Computed values

non-crystalline Ga-Zn oxide of metal composition Ga:Zn = 1:2, O atom (bonded to 1 Ga and 2 Zn; 3.10 Å from the defect) at interstitial H (charge -1; as a hydroxyl; nearest metals Ga at 2.4 Å, Zn at 2.5 Å, Zn at 2.5 Å, Zn at 2.6 Å and Zn at 3.0 Å); HSE06 on r2SCAN geometries (remark: such values missed their lab check; a learned potential made the glass; it may ionize in a larger cell; metals trap two of the electrons, and in HSE06 such forms are almost never as stable as charge +1); ¹⁷O quadrupole coupling constant (C_Q) 5.60 MHz
underdense amorphous InGaZnO4 of density 5.24 g/cm³, O atom (bonded to 1 Ga and 3 Zn; 3.45 Å from the defect) at an O vacancy (charge +2; the missing O was bonded to 1 Ga and 2 Zn; nearest metals Zn at 1.9 Å, Zn at 2.0 Å, Ga at 2.2 Å, Zn at 3.3 Å and Ga at 3.5 Å); HSE06 on r2SCAN geometries (remark: such values missed their lab check; a learned potential made the glass); ¹⁷O quadrupole coupling constant (C_Q) 1.81 MHz